transition-state theory on r2SCAN+rVV10 run on amorphous SiO2 with 4.1 OH per nm², reaction O-H* + MoO2Cl2 → O-MoO2Cl* + HCl at a full inhibitor layer of hexamethyldisilazane (bound by SiMe3(NHSiMe3) + H* → SiC3H9* + SiC3H11N; 2.8 per nm²), less one molecule per cell,, 1.45 nm² cell, gas at 10 Pa (remark: not checked against measurements; one patch of a glass that a learned potential made; the slab has a lower form; with estimated vibrations) finished: Arrhenius parameter E_a for the rate constant from the adsorbed state at 400 °C = 0.61 eV, log₁₀ of the Arrhenius prefactor for the surface reaction starting from the adsorbed state, in s⁻¹, at 400 °C = 12.3, decadic logarithm of the rate coefficient in s⁻¹ for reaction out of the adsorbed state at 400 °C = 7.7, log10(k_−1/s⁻¹) for the reverse step at 400 °C = 9.0, −k_B d ln k_des/d(1/T) of the gaseous product at 400 °C = 0.42 eV, log10 of the prefactor of desorption of the gaseous product in s⁻¹ at 400 °C = 15.1